First-principles data

compound  symmetry  theory  remark  result
monoclinic C14H18BrF2NO3  P2_1, no. 4  r2SCAN+rVV10  -  energy above the hull (EAH) 236 meV/atom; atomisation energy per atom 4.61 eV atom⁻¹; D_calc 1.61 g/cm³
BiRh2O5  Cmcm  DFT (r2SCAN)  -  ΔE_f -1.00 eV atom⁻¹
rhombohedral Sr3Pd7Ag2  R-3m, no. 166  DFT (r2SCAN)  -  average Sr Bader charge 1.37 e; average Pd Bader charge -0.55 e; average Ag Bader charge -0.14 e
tetragonal Y2Pd8As  P4/mmm, no. 123  DFT (r2SCAN)  -  d_NN(Pd–As) 2.51 Å; d_NN(Y–Pd) 2.87 Å; nearest-neighbour spacing d(Pd–Pd) 2.89 Å
hexagonal LaPuCl6  P-6, no. 174  r2SCAN+U  -  mean atomic volume 26.3 A^3/atom
hexagonal Sc3Ir2Zn3  P-62m, no. 189  DFT (r2SCAN)  -  mean atomic volume 17.8 A^3/atom
Ag3TcCl8  C222  r2SCAN+rVV10  -  Tc magnetic moment 1.96 μB
monoclinic Ca2SmTaO6  Pc, no. 7  hybrid DFT (HSE06)  4f levels left out  theoretical bandgap energy 6.06 eV
trigonal CdInPuBr6  P-31c, no. 163  r2SCAN+U  -  average Cd Bader charge 1.10 e; average In Bader charge 0.79 e; average Pu Bader charge 1.96 e; average Br Bader charge -0.64 e
Cr5Mn  Cmmm  DFT (r2SCAN)  -  ΔE_f 0.03 eV atom⁻¹
Cs2LiRh3F12  R-3m  DFT (r2SCAN)  -  C11 96.2 GPa; C12 35.7 GPa; C13 22.4 GPa; C33 82.1 GPa; C44 18.0 GPa; C14 -3.8 GPa
PdCuAgAu  P4mm  DFT (r2SCAN)  -  d_NN(Pd–Cu) 2.58 Å; d_NN(Cu–Au) 2.66 Å; d_NN(Pd–Ag) 2.82 Å